First-principles data

With HISS, we obtain for S(O) in α-aluminium oxide (R-3c) (μ_tot(q = +4) = 0 μB, μ_tot(q = +3) = 1 μB) (remark: it has rearranged away from the named sites; one charge is never the lowest (negative U); an unsure charge correction) a generalized coordinate change ΔQ, charge states +4/+3 of 3.09 amu^½ Å and a ΔR_max between charge states +4 and +3 of 0.37 Å.
Calculations on Ag(i) in β-trisilicon tetranitride (μ_tot(q = +1) = 0 μB, μ_tot(q = 0) = 1 μB) with DD-r2SCAN yield a generalized coordinate change ΔQ, charge states +1/0 of 1.17 amu^½ Å and a ΔR_max between charge states +1 and 0 of 0.14 Å.